DFT results

* tungsten phosphide WP (I4<sub>1</sub>md, #109), (100) surface plane, 4.8 Å thick film: PBEsol density of states within about 0.2 eV of the Fermi energy 0.545 states/eV per atom
* vulcanite (CuTe) (Pmmn, #59), two-dimensional (2D) nanosheet, 4L: PBE+D3(BJ) density of states within about 0.2 eV of the Fermi energy 0.378 states/eV per atom
* GeSiCSn (P3m1, #156): PBE+D3(BJ) density of states within about 0.2 eV of the Fermi energy 0.066 states/eV per atom
* fcc Ru: WC density of states within about 0.2 eV of the Fermi energy 1.053 states/eV per atom, ⟨v<sub>F</sub>⟩ 6.940 10⁵ m/s
* zirconium telluride ZrTe<sub>2</sub> (P-3m1, #164), two-dimensional (2D) nanosheet, 3L: PBE+rVV10L density of states within about 0.2 eV of the Fermi energy 0.330 states/eV per atom
* Zr<sub>2</sub>OsCu intermetallic (P4/mmm, #123), (110) surface plane, 6.9 Å thick film: PBE density of states within about 0.2 eV of the Fermi energy 0.752 states/eV per atom
* Ni<sub>2</sub>Cu<sub>3</sub> intermetallic (R-3m, #166), (10-11) surface plane, 8.6 Å thick film: r2SCAN density of states within about 0.2 eV of the Fermi energy 0.816 states/eV per atom
* sudburyite (PdSb), (10-10) surface plane, 14.3 Å thick film: PBE (remark: doubtful) density of states within about 0.2 eV of the Fermi energy 0.506 states/eV per atom
* ZrMo3Se3Te5 (Pm), sheet, 2 layers: vdW-DF-C09 density of states within about 0.2 eV of the Fermi energy 0.450 states/eV per atom
* hexagonal Pd<sub>2</sub>Ge, (10-10) surface plane, 11.5 Å thick film: LDA density of states within about 0.2 eV of the Fermi energy 0.282 states/eV per atom
* Pt<sub>2</sub>GeSi (P4mm, #99), (110) surface plane, 4.9 Å thick film: PBE density of states within about 0.2 eV of the Fermi energy 0.177 states/eV per atom
* titanium selenide TiSe (Pnma, #62): PBE density of states within about 0.2 eV of the Fermi energy 0.521 states/eV per atom